| Compound | Symmetry | Theory | Density of states within about 0.2 eV of the Fermi level [states/eV per atom] | Spin polarisation near the Fermi level [%] | Largest spin moment on one atom [μB] |
|---|---|---|---|---|---|
| Ni<sub>6</sub>PtCo | P4/mmm, tetragonal | GGA-PBEsol | 1.434 | -70.88 | 1.823 |
| ReMoTe<sub>4</sub> | P-6m2, hexagonal | GGA-PBE | 0.520 | 35.45 | 0.620 |